First-principles data

At the DFT-r2SCAN level, Ca2Au3Ga2 in C2/m shows a heat of formation of -0.63 eV per atom.